amorphous InGaZnO4, In atom (neighbours O at 2.12, 2.19, 2.19, 2.21 and 2.28 Å; H at 1.79 Å; nearest metal Ga at 2.96 Å; 1.79 Å from the defect) at interstitial H (charge -1; as H on metal; nearest metals In at 1.8 Å, In at 1.8 Å, Ga at 2.7 Å, Ga at 3.1 Å and In at 3.2 Å); HSE06 ΔSCF on r2SCAN geometries (remark: not checked against measurements; a learned potential made the glass; usually not the lowest form at this charge; without the cell's charged background, about 0.2 eV higher per unit of positive charge); XPS chemical shift ΔE_b of the In 3d level relative to its mean in the defect-free film -0.37 eV